First-principles data

According to rev-vdW-DF2, TaWSe4 in P-6m2 (under +0.5% of biaxial strain in the (0001) plane) has a density of states within about 0.4 eV of the Fermi level of 0.365 states/eV per atom.
According to DFT-PBE, Ni4GeSi in Pmn21 has a density of states within about 0.4 eV of the Fermi level of 0.437 states/eV per atom.
At the GFN1-xTB (tight binding) level, In substituting for Si (next to 4 Ge) in Si4CGe3 in R3m (25% In) shows a density of states within about 0.4 eV of the Fermi level of 0.261 states/eV per atom.
According to DFT (r2SCAN), Cl_S (next to 1 Nb and 2 W) in a sheet of niobium tungsten sulfide (NbW2S6) (1-in-30 replacement) has a density of states within about 0.4 eV of the Fermi level of 0.271 states/eV per atom.
At the DFT (LDA) level, Ga_i^{×} in Ga3PSb2 in P3m1 (supercell of 24 atoms) shows a density of states within about 0.4 eV of the Fermi level of 0.128 states/eV per atom.
At the r2SCAN+rVV10 level, yttrium tantalum gallium arsenide (YTaGa2As2) in F222 shows a density of states within about 0.4 eV of the Fermi level of 0.417 states/eV per atom.
At the DFT-PBEsol level, v_N^{×} (site 2 of 2) in Ti5CN4 in R-3m (supercell of 40 atoms) shows a density of states within about 0.4 eV of the Fermi level of 0.376 states/eV per atom.
According to r2SCAN+D3(BJ), MgCu2 in I41/amd has a density of states within about 0.4 eV of the Fermi level of 0.379 states/eV per atom.
According to DFT-PBE, Hf2TiCN2 in P3m1 has a density of states within about 0.4 eV of the Fermi level of 0.306 states/eV per atom.
At the DFT (r2SCAN) level, platinum nickel silicide (Pt4Ni2Si3) in Amm2 shows a density of states within about 0.4 eV of the Fermi level of 0.222 states/eV per atom.
According to rev-vdW-DF2, C_N (next to 6 Ta) in tantalum tungsten nitride (Ta2W3N5) in P-6m2 (C doping level: 6.67%) has a density of states within about 0.4 eV of the Fermi level of 0.374 states/eV per atom.
At the PBE+rVV10L level, Sb_Si (next to 1 Mo, 5 Pt and 2 Si) in molybdenum platinum silicide (MoPt2Si3) in Pmc21 (1-in-12 replacement) shows a density of states within about 0.4 eV of the Fermi level of 0.237 states/eV per atom.
According to DFT (r2SCAN), Cd_In (next to 3 N) in In3GaN3As in Pm (Cd doping level: 8.33%) (remark: doubtful: the cells may differ in a second way, such as a distortion that only some of them made, so their differences needn't come from the stated change) has a density of states within about 0.4 eV of the Fermi level of 0.092 states/eV per atom.
At the vdW-DF-cx level, As_O (site 1 of 3) in tungsten iridium oxide (WIr3O8) in Cmmm (1-in-16 replacement) shows a density of states within about 0.4 eV of the Fermi level of 0.402 states/eV per atom.
At the LAK level, v_Ni^{×} in niccolite (nickel arsenide) (supercell of 32 atoms) shows a density of states within about 0.4 eV of the Fermi level of 0.467 states/eV per atom.
According to DFT-PBEsol, lanthanum disilicide (LaSi2) in Fddd has a density of states within about 0.4 eV of the Fermi level of 0.519 states/eV per atom.
According to optB86b-vdW, RuRhAl2 in P4/mmm (remark: doubtful: the average over energy may be far from the value at the Fermi level itself, and can even change the other way) has a density of states within about 0.4 eV of the Fermi level of 0.498 states/eV per atom.
At the DFT-PBEsol level, v_Y^{×} in C15 yttrium dialuminide (supercell of 24 atoms) shows a density of states within about 0.4 eV of the Fermi level of 0.465 states/eV per atom.
According to DFT-PBEsol, Mn_Ni in B33 ZrNi in Cmcm (Mn doping level: 25%) has a density of states within about 0.4 eV of the Fermi level of 0.994 states/eV per atom.
According to DFT-PBEsol, titanium niobium carbide (Ti7NbC4) in R3m has a density of states within about 0.4 eV of the Fermi level of 0.564 states/eV per atom.
At the revTPSS level, v_Zr^{×} (site 2 of 2) in HfZr4C2N3 in C2/m (supercell of 30 atoms) shows a density of states within about 0.4 eV of the Fermi level of 0.227 states/eV per atom.
According to DFT-PBEsol, a neutral O interstitial in L12 Fe3Pt in Pm-3m (32-atom cell) has a density of states within about 0.4 eV of the Fermi level of 1.053 states/eV per atom, a spin polarisation near the Fermi level of -27.80 %, a net spin moment of the cell of 66.03 μB and a largest spin moment on one atom of 2.609 μB.
At the DFT-PBE level, Cl_S (next to 4 Mo) in Mo6SbS8 in R-3 (Cl doping level: 12.5%) (remark: doubtful: the average over energy may be far from the value at the Fermi level itself, and can even change the other way) shows a density of states within about 0.4 eV of the Fermi level of 0.214 states/eV per atom.
At the DFT (r2SCAN) level, NbWCN in Pmm2 (with -4.5% equibiaxial strain parallel to (010) in the ordered crystal's frame) shows a density of states within about 0.4 eV of the Fermi level of 0.129 states/eV per atom.
At the r2SCAN+rVV10 level, W_Nb (6-fold site) in niobium boride (Nb3B2) in P4/mbm (1-in-18 replacement) shows a density of states within about 0.4 eV of the Fermi level of 0.281 states/eV per atom.
According to SCAN, IrPtCu in P3m1 (remark: doubtful) has a density of states within about 0.4 eV of the Fermi level of 1.000 states/eV per atom.
According to DFT (r2SCAN), Ta_Zr in hafnium zirconium niobium nitride (HfZrNbN3) in C2 (1-in-5 replacement) has a density of states within about 0.4 eV of the Fermi level of 0.306 states/eV per atom.
According to DFT-PBE, W_Hf^{×} (site 1 of 2) in hafnium niobium tungsten nitride (Hf2Nb3WN6) in P3m1 (supercell of 48 atoms) has a density of states within about 0.4 eV of the Fermi level of 0.324 states/eV per atom.
At the vdW-DF-cx level, Hf3Zr2Sn in Pmm2 shows a density of states within about 0.4 eV of the Fermi level of 0.931 states/eV per atom.
According to DFT-PBE, v_Si^{×} (site 1 of 5) in W4GeSi7 in Amm2 (supercell of 24 atoms) has a density of states within about 0.4 eV of the Fermi level of 0.335 states/eV per atom.
At the DFT (LDA) level, Ti_Ta in TaNi2 intermetallic in I4/mmm (Ti doping level: 20%) shows a density of states within about 0.4 eV of the Fermi level of 0.488 states/eV per atom.
According to DFT-PBEsol, N_i^{×} in Cu2Al3 intermetallic in P-1 (supercell of 35 atoms) has a density of states within about 0.4 eV of the Fermi level of 0.307 states/eV per atom.